Calculated properties

| Crystal | Symmetry | Case | Method | Remark | Result |
|---|---|---|---|---|---|
| Ga2AlSb3 | Cmc21 | (100) surface, 19.4 Å film | DFT (PBEsol) | - | calculated lowest direct band-gap energy E<sub>dir</sub> 0.839 eV |
| In<sub>3</sub>AlAs<sub>4</sub> (indium aluminum arsenide) | P3m1 | (11-20) face, slab thickness = 10.5 Å | HISS | doubtful: it includes the strain energy of another functional's geometry | surface formation energy 0.56 J/m^2 |
| β-WB | - | (1 0 0) face, slab thickness = 7.9 Å | DFT-LDA | - | density of states N(E) averaged over approximately E<sub>F</sub> ± 0.2 eV 0.530 states/eV per atom |
| Ta-Au compound TaAu<sub>4</sub> | I4/mmm | (1 1 0) face, slab thickness = 8.2 Å | DFT (PBEsol) | - | workfunction 4.88 eV |